Calculated properties

Calculations on HfS$_2$ in space group P-3m1 doped to 6.2×10²⁰ cm⁻³ with Nb on the Hf sublattice (4.17% of sites) (bulk layered crystal, periodic array of neutral dopants, at the undoped r2SCAN+rVV10 lattice, site symmetry 2/m, no spin-orbit coupling) with r2SCAN on r2SCAN+rVV10 geometries (remark: not checked against measurements; another form is close in energy, and other methods may prefer it) yield a computed mean energy of the second-lowest spin-majority Nb d level within the gap, measured from the valence-band maximum of 1.25 eV, a computed bottom of the second-lowest majority-spin Nb d level in the gap (above the valence band edge) of 1.12 eV, a computed top of the second-lowest majority-spin Nb d level in the gap (above the valence band edge) of 1.32 eV, a filling of the second majority-spin Nb d level in the gap, counted from the bottom of 0.0 % and a share on Nb of the second-lowest majority-spin Nb d level in the gap of 53 %.